Computed values

With PBE0@PBE, we obtain for Ga3AlAs4 [P3m1] a calculated minimum direct energy gap of 1.811 eV. As measured, Ga0.75Al0.25As (alloy, F-43m) has a band gap of 1.81 eV (film, 300 K, direct, reflectivity).
With PET-OMat-S (machine-learned potential), we obtain for LaMn4Zn8 [I4/mmm] a lowest zone-centre optic mode frequency (negative when imaginary) of 91.50 1/cm.